First-principles data

r2SCAN+rVV10//rev-vdW-DF2 run on the reaction Ti(N(CH3)2)2Cl2* + Al(CH3)3* → Ti(N(CH3)2)2Cl* + Al(CH3)3Cl* on Al-terminated γ-TiAl(110) (remark: the same calculation in rev-vdW-DF2 missed its lab check; the saddle is only one stage's, and another may be higher; DFT didn't follow the whole path; the slab's lower magnetic state isn't used) finished: ΔE‡ from the separately adsorbed reactants = 1.07 eV
r²SCAN run on non-crystalline In-Zn oxide of metal composition In:Zn = 2:1, O atom (bonded to 2 In and 2 Zn; 2.76 Å from the defect) at an O vacancy holding two H (charge 0; as two H on metals; the missing O was bonded to 2 In and 2 Zn; nearest metals In at 2.1 Å, Zn at 2.2 Å, Zn at 2.3 Å, In at 2.3 Å and Zn at 3.3 Å) (remark: such values missed their lab check; a learned potential made the glass; the sign means little, as η is near 1) finished: NQCC C_Q for ¹⁷O = 1.52 MHz, asymmetry parameter of the nuclear quadrupole interaction = 0.91
optB88-vdW//r2SCAN+rVV10 run on bare Cu(111), reaction Ru(tmm)(CO)3 → Ru(tmm)(CO)2* + CO* (Ru(tmm)(CO)3 = tricarbonyl(trimethylenemethane)ruthenium) at a full inhibitor layer of aniline (bound by aniline → C6H6N* + ½ H2; 5.4 per nm²), 1.48 nm² cell (remark: not checked against measurements; a surface atom is drawn up, over an unknown barrier) finished: energy of the adsorbed products relative to the separated reactants = 1.35 eV
r2SCAN-D4//ωB97X-D3(BJ) run on the gas-phase dissociation SiH3(NHtBu) → SiH2(NHtBu) + H (remark: not checked against measurements) finished: bond cleavage energy at 0 K = 3.61 eV
r2SCAN with spin–orbit coupling + Boltzmann transport with a constant mean free path run on Pt₅TlP (#123), geometry optimized at the r²SCAN level (remark: the same calculation in r2SCAN missed its lab check; a component's sign depends on the scattering that is assumed) finished: ordinary R_H at 295 K (H ∥ a, low-field limit, negative if electron-like) = -1.60 ×10⁻¹⁰ m³/C, low-field ordinary Hall coefficient R_H at 295 K for B ∥ c = 19.8 ×10⁻¹⁰ m³/C, directionally averaged low-field Hall coefficient R_0 at T = 295 K = 5.52 ×10⁻¹⁰ m³/C
HSE06 on r2SCAN geometries run on amorphous InGaZnO_x (In/Ga/Zn molar ratio 4/2/3), In atom (bonded to 5 O; 3.72 Å from the defect) at an O vacancy holding one H (charge -1; as H on metal; the missing O was bonded to 3 In; nearest metals In at 1.4 Å, In at 2.1 Å, In at 2.3 Å, Zn at 2.9 Å and Zn at 3.3 Å) (remark: such values missed their lab check, which had only other elements; a learned potential made the glass; it may ionize in a larger cell; metals trap two of the electrons, and in HSE06 such forms are almost never as stable as charge +1) finished: QCC C_Q for In-115 = 159 MHz
r2SCAN with HSE06 band edges run on YAG (Y₃Al₅O₁₂), boron atom occupying an oxygen lattice site (remark: an unsure finite-size correction; the host's gap may be too narrow) finished: transition level (5+/3+) above E_v = 2.78 eV, transition level (5+/3+) below E_c = 3.47 eV, triple donor level (3+/2+) above E_v = 3.84 eV, triple donor level (3+/2+) below E_c = 2.41 eV
r2SCAN+rVV10 run on SiMe3(NMe2) adsorbed on β-Si3N4(0001) with 6.0 F and 6.0 NH per nm², molecular adsorption, coverage 0.67 nm⁻² finished: total Bader charge summed over the adsorbate atoms, net of nuclear charge = 0.04 e, adsorbate-induced shift of the vacuum level = -0.16 eV